Simulation summary

KBe2(BO3)Cl2 [R32] / r²SCAN+rVV10 / shear modulus of elasticity 33 GPa / tensile modulus 83.1 GPa
Rh2TaSbO8 [Imm2] / r²SCAN / volume per atom 11.2 Å3/atom
LiMn5O8 [C2/m] / r²SCAN+U / ρ 4.62 g/cm³
CaGe2O5 [P-1] / evGW0 / calculated E_gap 5.80 eV
cubic LiZnSb / HSE06 / calculated smallest direct gap 1.69 eV / calculated SOC-corrected band gap 0.94 eV
Rb3Fe2O5 [Cm] / r²SCAN+U / volume per atom 22.4 Å3/atom
ReMnSi [P-62m] / r²SCAN / calculated E_gap 0.00 eV
U2NiC2 [I4/mmm] / r²SCAN / maximum local magnetic moment 1.09 Bohr magnetons / magnetic polarization J 0.00 T / modulus of the electron spin polarization P(E_F) 0.0 % / energy change from FM to the most stable non-FM ordering -21 meV per magnetic atom